{"compound": "polar orthorhombic (Pca21) HfO2 with Y on 12.5% of the cation sites and compensating vacancies on 3.12% of the O sites", "system": "(001) film with εxx = εyy = -2% in the film plane, one Hf28Y4O62 SQS supercell, all polar units switched together via the tetragonal phase", "method": "r2SCAN+rVV10", "mean anion–cation relative displacement [angstrom]": 0.421, "effective charge of an anion over its travel [e]": -2.06}
{"compound": "wurtzite AlN doped with Hf (6.25% of cation sites), charge-compensated by cation vacancies (2.08% of cation sites)", "system": "(0001)-oriented film at +3% epitaxial strain, biaxial, one Al44Hf3N48 special quasirandom structure, uniform switching through the hexagonal layered (h-BN-type) phase", "method": "r2SCAN+rVV10", "mean anion–cation relative displacement [angstrom]": 1.027, "effective charge of an anion over its travel [e]": -3.04}
{"compound": "Mg/W co-substituted Pca2₁ HfO2 (Mg on 6.25% of cation sites, W on 6.25% of cation sites)", "system": "stress-free, one Hf28Mg2W2O64 SQS, homogeneous ferroelectric reversal, oxygen shifting across the cation planes via the Pbcm phase", "method": "r2SCAN+rVV10", "mean anion–cation relative displacement [angstrom]": 0.705, "effective charge of an anion over its travel [e]": -2.01}
{"compound": "polar Pca2₁ ZrO2 with anion-site N at 3.12% and charge-compensating O vacancies at 1.56% of the O sites", "system": "(111) thin film, ε_biaxial = 0%, Zr32O61N2 supercell, coherent switching via Pbcm with oxygen passing through the cation layers", "method": "r2SCAN+rVV10", "mean anion–cation relative displacement [angstrom]": 0.713, "effective charge of an anion over its travel [e]": -2.01}
{"compound": "(Sr, Ge)-codoped w-AlN with Sr on 8.33% and Ge on 8.33% of cation sites", "system": "zero stress, single Al40Sr4Ge4N48 SQS, homogeneous polarization switching via the nonpolar h-BN-like phase", "method": "r2SCAN+rVV10", "mean anion–cation relative displacement [angstrom]": 1.214, "effective charge of an anion over its travel [e]": -2.98}
{"compound": "Sr/Ta co-substituted Pca2₁ Hf0.5Zr0.5O2 (Sr on 6.25% of cation sites, Ta on 12.5% of cation sites)", "system": "stress-free, one Hf13Zr13Ta4Sr2O64 SQS, homogeneous ferroelectric reversal, oxygen shifting across the cation planes via the Pbcm phase", "method": "r2SCAN+rVV10", "mean anion–cation relative displacement [angstrom]": 0.766, "effective charge of an anion over its travel [e]": -2.01}
{"compound": "ZrO2:(Al,H) in the polar Pca2₁ phase, 3.12% cation-site Al and 1.56% anion-site H", "system": "stress-free cell, one SQS of composition Zr31AlO63H, uniform +P to -P reversal, polar ↔ spacer layers", "method": "r2SCAN+rVV10", "mean anion–cation relative displacement [angstrom]": 0.540, "effective charge of an anion over its travel [e]": -1.96}
{"compound": "wurtzite Al0.75Sc0.25N with Hf on 6.25% of the cation sites and compensating vacancies on 2.08% of the cation sites", "system": "(0001) film at 0% biaxial strain, one quasi-random Al32Sc12Hf3N48 cell, uniform polarization reversal through the layered hexagonal structure", "method": "r2SCAN+rVV10", "mean anion–cation relative displacement [angstrom]": 0.959, "effective charge of an anion over its travel [e]": -3.03}
{"compound": "Hf0.5Zr0.5O2 in the polar orthorhombic phase (space group Pca2_1, No. 29) with uncompensated V_O on 1.56% of O sites", "system": "(111) film with εxx = εyy = -2% in the film plane, one Hf16Zr16O63 SQS supercell, all polar units switched together via the tetragonal phase", "method": "r2SCAN+rVV10", "mean anion–cation relative displacement [angstrom]": 0.622, "effective charge of an anion over its travel [e]": -1.97}
{"compound": "(Mg, V)-codoped w-AlN with Mg on 8.33% and V on 4.17% of cation sites", "system": "zero stress, single Al42Mg4V2N48 SQS, homogeneous polarization switching via the nonpolar h-BN-like phase", "method": "r2SCAN+rVV10", "mean anion–cation relative displacement [angstrom]": 1.169, "effective charge of an anion over its travel [e]": -2.97}
{"compound": "wurtzite AlN doped with Zr (6.25% of cation sites), charge-compensated by cation vacancies (2.08% of cation sites)", "system": "(0001)-oriented film at -1% epitaxial strain, biaxial, one Al44Zr3N48 special quasirandom structure, uniform switching through the hexagonal layered (h-BN-type) phase", "method": "r2SCAN+rVV10", "mean anion–cation relative displacement [angstrom]": 1.159, "effective charge of an anion over its travel [e]": -2.96}
{"compound": "polar orthorhombic (Pca21) Hf0.5Zr0.5O2 with Y on 3.12% of the cation sites and H on 1.56% of the anion sites", "system": "stress-free, one quasi-random Zr16Hf15YO63H cell, uniform polarization reversal with the polar and spacer layers swapping roles", "method": "r2SCAN+rVV10", "mean anion–cation relative displacement [angstrom]": 0.565, "effective charge of an anion over its travel [e]": -1.94}